Formula; Space group; Case; Method; Remark; Interaction energy of the pair (negative for attraction) [eV]
rhombohedral K9Ba9Sb8Te; R3m; closely spaced impurity pair; r2SCAN; doubtful; 0.122
monoclinic Ta4SbS7; C2/m; closely spaced impurity pair; MS1; doubtful: it includes the strain energy of another functional's geometry; -0.520
Mg7PbGe4; Imm2; middle pair; LAK; doubtful: it includes the strain energy of another functional's geometry; -0.820
monoclinic Pd-Pt-Au compound Pd13Pt2Au18; C2; distant dopant pair; HSE06; doubtful: it includes the strain energy of another functional's geometry; 0.040
monoclinic niobium palladium germanide Nb9Pd25Ge2; Cm; closely spaced impurity pair; PET-OMAD-S (machine-learned potential); -; 0.527
orthorhombic copper molybdenum nitride CuMo7N8; Aem2; pair in the middle configuration; r2SCAN; doubtful: the reference from which the result counts may be unsound; -0.227
Y7LuAsP3Te4; C2; middle pair; PET-OMat-S (machine-learned potential); -; -0.004
monoclinic Sc4Cu4PO7; Cm; closely spaced impurity pair; r2SCAN+rVV10; doubtful: it includes the strain energy of another functional's geometry; -2.568
orthorhombic scandium molybdenum nitride Sc7MoN8; Fmmm; closely spaced impurity pair; HSE06; doubtful: it includes the strain energy of another functional's geometry; -1.467
Cu10Sn5Te13I2; P1; close pair; BEEF-vdW; doubtful: it includes the strain energy of another functional's geometry; 0.202
triclinic Mg-Zr-In-Pb compound Mg2Zr4In9Pb; P1; distant dopant pair; r2SCAN+SOC; doubtful: it includes the strain energy of another functional's geometry; -0.078
Ti17Sn; P6/mmm; close pair; GFN1-xTB (tight binding); -; -0.960
hexagonal W4SiSe7; P-6m2; closely spaced impurity pair; PET-OMat-S (machine-learned potential); doubtful: it includes the strain energy of another functional's geometry; -0.699
monoclinic Na2Tl6TeBr7; Cm; pair in the middle configuration; PBEsol; -; -0.350
triclinic Al12GeP7As2Sb2; P1; closely spaced impurity pair; MS1; doubtful: it includes the strain energy of another functional's geometry; -0.323
In8P2SnAs5; P2; middle pair; PBEsol; -; -0.036
trigonal mercury zinc iron selenide Hg3Zn5FeSe9; P3; distant dopant pair; PBEsol; doubtful; 0.169
tetragonal Sc-Ta-Ag-Zn compound Sc7TaAg4Zn4; I4/mmm; pair in the middle configuration; PET-OMAD-S (machine-learned potential); -; -0.054
tetragonal W-Ni-Pt compound W2Ni5Pt; P-4m2; distant dopant pair; r2SCAN+SOC; doubtful: it includes the strain energy of another functional's geometry; 0.026
triclinic Hg2Zn6Se5STe2; P1; distant dopant pair; PBEsol; doubtful: the reference from which the result counts may be unsound; -0.101
monoclinic strontium calcium bismuth telluride Sr3Ca15Bi2Te16; C2/m; pair in the middle configuration; r2SCAN; doubtful: the cells may be in different spin or electronic states, so their differences needn't come from the stated change; -0.209
InGa7AsP7; Pm; far pair; r2SCAN; doubtful: the cells may differ in a second way, such as a distortion that only some of them made, so their differences needn't come from the stated change; 0.095
triclinic Mg2Ag4Ga2OF13; P1; closely spaced impurity pair; r2SCAN; doubtful: the reference from which the result counts may be unsound; 0.310
Hg7BiO8; Cm; far pair; optB88-vdW; doubtful: it includes the strain energy of another functional's geometry; -0.415
Sb12Se2Te21; P1; close pair; r2SCAN+D3(BJ); doubtful: it includes the strain energy of another functional's geometry; -0.491
triclinic Sn2Si6C2Ge5P; P1; closely spaced impurity pair; r2SCAN; doubtful; 0.181
monoclinic tantalum nickel boride Ta8NiB6; C2/m; distant dopant pair; HSE06; doubtful: it includes the strain energy of another functional's geometry; -0.342
Cu4Zn2Si2TeSe7; P1; far pair; PBEsol+D3(BJ); doubtful: it includes the strain energy of another functional's geometry; -0.032
monoclinic Na2H6N4C4O5F; Cm; closely spaced impurity pair; PBEsol; doubtful: the reference from which the result counts may be unsound; -1.509
Pt12HfIn7; P-6m2; close pair; HSE06; doubtful: it includes the strain energy of another functional's geometry; -0.164
orthorhombic yttrium scandium silicide Y7ScSi8; Pmm2; pair in the middle configuration; SevenNet-l3i5 (machine-learned potential); -; -0.021
triclinic Y4Ru6SiGe9; P1; pair in the middle configuration; r2SCAN; doubtful: the reference from which the result counts may be unsound; -0.043